DFT results

GGA-PBEsol gives the (111) surface plane of Li6Au (Cmcm, No. 63) a surface energy of 0.57 J/m2.
DFT-LDA predicts that the (10-10) surface of Y3Pd2 (R-3) has a surface energy of 1.21 J/m2.
r2SCAN meta-GGA predicts that the (101) surface plane of Ag2CdGeS4 (I-4, No. 82) has a surface energy of 0.38 J/m2.
r2SCAN meta-GGA predicts that the (12-31) surface plane of La3ZnRhS7 (P6_3, No. 173) (remark: may be polar) has a surface energy of 0.78 J/m2.
r2SCAN meta-GGA predicts that the (20-1) surface of LiSc4Se5S (C2/m) has a surface energy of 0.52 J/m2.
r2SCAN meta-GGA predicts that the (111) surface plane of Ni3RhGa4 (P4/mmm, No. 123) (non-spin-polarized) has a surface energy of 1.32 J/m2.
r2SCAN meta-GGA gives the (21-31) surface of CaNiZn (P-62m) (no spin) a surface energy of 0.93 J/m2.
r²SCAN+rVV10 predicts that the (111) surface plane of Th4SiBi3 (P2/c, No. 13) has a surface energy of 1.10 J/m2.
r²SCAN+U predicts that the (310) surface plane of MnSn2O6 (Pbcn, No. 60) has a surface energy of 1.41 J/m2.
r²SCAN+rVV10 predicts that the (101) surface plane of L-Mg2NF has a surface energy of 1.21 J/m2.
r2SCAN meta-GGA predicts that the (110) surface of Zr3Hg (Pm-3n) has a surface energy of 1.98 J/m2.
r2SCAN meta-GGA predicts that the (331) surface plane of antifluorite Na2Te has a surface energy of 0.29 J/m2.